Calculations on Sr6ZnRu2O12 (C2/m) with r²SCAN yield a Pugh ratio (K/G) of 1.93, a speed of longitudinal sound waves of 6.10 km/s, a transverse sound velocity of 3.38 km/s, an average sound velocity of 3.77 km/s, a Debye temperature TD of 467 K and a theoretical minimum κL of 1.2 W/mK.